Calculated properties

the gas-phase dissociative electron attachment e⁻ + Ru(EtCp)2 → Ru(EtCp)⁻ + EtCp was studied in ωB97M-V//ωB97X-D3(BJ) (remark: not checked against measurements; a ground state's spin is unsure), where its thermochemical threshold energy at 0 K equals 5.53 eV.
the gas-phase dissociative ionization e⁻ + SiCl2(PMe3) → SiCl(PMe3) + Cl⁺ + 2 e⁻ was studied in CCSD(T)//ωB97X-D3(BJ) (remark: not checked against measurements), where its thermochemical threshold energy at 0 K equals 17.09 eV.
Within PBE0-D3(BJ)//ωB97X-D3(BJ), the gas-phase dissociative ionization e⁻ + ZrCl(NH2) → ZrCl⁺ + NH2 + 2 e⁻ (remark: not checked against measurements; a ground state's spin is unsure) is found to have a thermochemical threshold energy at 0 K of 10.97 eV.
Within r2SCAN-D4//ωB97X-D3(BJ), the gas-phase dissociative ionization e⁻ + CuF(dmap) → CuF⁺ + dmap + 2 e⁻ (dmap: 1-dimethylamino-2-propoxo) (remark: not checked against measurements) is found to have a thermochemical threshold energy at 0 K of 13.87 eV.
Within ωB97M-V//ωB97X-D3(BJ), electron-impact ion-pair formation from gas-phase GeF(NH2)3 giving Ge(NH2)3⁺ and F⁻ (remark: not checked against measurements) is found to have a thermochemical threshold energy at 0 K of 8.30 eV.
the gas-phase ion-pair process e⁻ + Ta(OH)4 → Ta(OH)3⁺ + OH⁻ + e⁻ was studied in CCSD(T)//ωB97X-D3(BJ) (remark: not checked against measurements), where its thermochemical threshold energy at 0 K equals 8.90 eV.
the gas-phase dissociative electron attachment e⁻ + AlMe2(dmae) → AlMe2⁻ + dmae (dmae: 2-dimethylaminoethoxo) was studied in r2SCAN-D4//ωB97X-D3(BJ) (remark: not checked against measurements), where its thermochemical threshold energy at 0 K equals 4.70 eV.
electron-induced dipolar dissociation (DD) of an isolated Mg(SH) molecule into Mg⁺ and [SH]⁻ was studied in PBE0-D3(BJ)//ωB97X-D3(BJ) (remark: not checked against measurements), where its thermochemical threshold energy at 0 K equals 7.47 eV.
the gas-phase electron-impact dissociative ionization RuO2I2 + e⁻ → O⁺ + RuOI2 + 2e⁻ was studied in CCSD(T)//ωB97X-D3(BJ) (remark: not checked against measurements; some of this molecule's thresholds have a large triples correction; a ground state's spin is unsure), where its thermochemical threshold energy at 0 K equals 17.77 eV.
the gas-phase dissociative electron attachment e⁻ + HfCp2Me → HfCpMe + Cp⁻ was studied in B2GP-PLYP-D3(BJ)//ωB97X-D3(BJ) (remark: not checked against measurements), where its thermochemical threshold energy at 0 K equals 3.06 eV.
the gas-phase dissociative ionization e⁻ + AlMe2(Me-amd) → AlMe2 + Me-amd⁺ (rearranged) + 2 e⁻ (Me-amd: N,N'-dimethylacetamidinato) was studied in ωB97M-V//ωB97X-D3(BJ) (remark: not checked against measurements), where its thermochemical threshold energy at 0 K equals 13.39 eV.
Within PBE0-D3(BJ)//ωB97X-D3(BJ), the gas-phase dissociative ionization e⁻ + Ta(tBu)Cl4 → TaCl4 + tBu⁺ + 2 e⁻ (remark: not checked against measurements) is found to have a thermochemical threshold energy at 0 K of 8.54 eV.
dissociative attachment (e + LiF → Li + F⁻, gas phase) was studied in ωB97M-V//ωB97X-D3(BJ) (remark: not checked against measurements), where its thermochemical threshold energy at 0 K equals 2.55 eV.
the gas-phase electron-impact dissociative ionization ReS + e⁻ → S⁺ + Re + 2e⁻ was studied in CCSD(T)//ωB97X-D3(BJ) (remark: not checked against measurements; a ground state's spin is unsure), where its thermochemical threshold energy at 0 K equals 13.83 eV.
Within CCSD(T)//ωB97X-D3(BJ), the gas-phase dissociative electron attachment e⁻ + PO2H → PO2⁻ + H (remark: not checked against measurements) is found to have a thermochemical threshold energy at 0 K of 0.05 eV.
the gas-phase dissociative ionization e⁻ + GeCl4(PMe3) → GeCl4⁺ + PMe3 + 2 e⁻ was studied in B2GP-PLYP-D3(BJ)//ωB97X-D3(BJ) (remark: not checked against measurements), where its thermochemical threshold energy at 0 K equals 11.81 eV.
the gas-phase dissociative electron attachment e⁻ + H3PO4 → PO(OH)2 + OH⁻ (parent molecule: phosphoric acid) was studied in PBE0-D3(BJ)//ωB97X-D3(BJ) (remark: not checked against measurements), where its thermochemical threshold energy at 0 K equals 3.40 eV.
Within r2SCAN-D4//ωB97X-D3(BJ), the gas-phase electron-impact dissociative ionization CH3I + e⁻ → H⁺ + CH2I + 2e⁻ is found to have a thermochemical threshold energy at 0 K of 17.67 eV.
Within ωB97M-V//ωB97X-D3(BJ), the gas-phase dissociative electron attachment e⁻ + Rh(C5Me5)(CO)2 → Rh(CO)2⁻ + C5Me5 (remark: not checked against measurements) is found to have a thermochemical threshold energy at 0 K of 1.85 eV.
Within ωB97M-V//ωB97X-D3(BJ), the reaction B(SiH3)Cl2(g) + e⁻ → BCl2(g) + SiH3⁺(g) + 2e⁻ (remark: not checked against measurements) is found to have a thermochemical threshold energy at 0 K of 11.72 eV.
F atom elimination from RuF(CO)2 upon gas-phase electron capture to leave the Ru(CO)2⁻ anion was studied in CCSD(T)//ωB97X-D3(BJ) (remark: not checked against measurements), where its thermochemical threshold energy at 0 K equals 3.39 eV.
the gas-phase ion-pair formation e⁻ + Hf(MeCp)2Me(OMe) → Hf(MeCp)Me(OMe)⁺ + MeCp⁻ + e⁻ was studied in PBE0-D3(BJ)//ωB97X-D3(BJ) (remark: not checked against measurements), where its thermochemical threshold energy at 0 K equals 8.09 eV.
dissociative electron attachment to gas-phase Si2F6 yielding SiF3⁻ + SiF3 (parent molecule: hexafluorodisilane) was studied in r2SCAN-D4//ωB97X-D3(BJ) (remark: not checked against measurements), where its thermochemical threshold energy at 0 K equals 1.24 eV.
the gas-phase dissociative electron attachment e⁻ + GaH(OMe)2 → GaH(OMe) + OCH3⁻ was studied in B2GP-PLYP-D3(BJ)//ωB97X-D3(BJ) (remark: not checked against measurements), where its thermochemical threshold energy at 0 K equals 2.42 eV.
the gas-phase ion-pair formation e⁻ + Y(iPr-fmd) → Y⁺ + iPr-fmd⁻ + e⁻ (iPr-fmd: N,N'-diisopropylformamidinato) was studied in B2GP-PLYP-D3(BJ)//ωB97X-D3(BJ) (remark: not checked against measurements; a ground state's spin is unsure), where its thermochemical threshold energy at 0 K equals 8.90 eV.
the gas-phase dissociative electron attachment e⁻ + YCl2I → YCl2⁻ + I was studied in B2GP-PLYP-D3(BJ)//ωB97X-D3(BJ) (remark: not checked against measurements), where its thermochemical threshold energy at 0 K equals 2.35 eV.
the TaCl2 + O⁻ channel of DEA to gaseous TaOCl2 was studied in ωB97M-V//ωB97X-D3(BJ) (remark: not checked against measurements; a ground state's spin is unsure), where its thermochemical threshold energy at 0 K equals 6.57 eV.
the gas-phase dissociative electron attachment e⁻ + RhCp(C2H4)(CO) → Rh(C2H4)(CO) + Cp⁻ was studied in r2SCAN-D4//ωB97X-D3(BJ) (remark: not checked against measurements), where its thermochemical threshold energy at 0 K equals 1.90 eV.
the gas-phase ion-pair formation e⁻ + SiH2(thf) → SiH(thf)⁺ + H⁻ + e⁻ (thf: tetrahydrofuran) was studied in B2GP-PLYP-D3(BJ)//ωB97X-D3(BJ) (remark: not checked against measurements), where its thermochemical threshold energy at 0 K equals 8.28 eV.
Within PBE0-D3(BJ)//ωB97X-D3(BJ), electron-attachment-induced OH loss from gas-phase Pb(OH)2 giving Pb(OH)⁻ (remark: not checked against measurements) is found to have a thermochemical threshold energy at 0 K of 2.48 eV.
Within r2SCAN-D4//ωB97X-D3(BJ), the gas-phase dissociative ionization e⁻ + TiCl(OMe)2 → Ti(OMe)2 + Cl⁺ + 2 e⁻ (remark: not checked against measurements) is found to have a thermochemical threshold energy at 0 K of 18.05 eV.
O atom elimination from RhOI upon gas-phase electron capture to leave the RhI⁻ anion was studied in ωB97M-V//ωB97X-D3(BJ) (remark: not checked against measurements; unsure, as CCSD(T) disagrees), where its thermochemical threshold energy at 0 K equals 1.75 eV.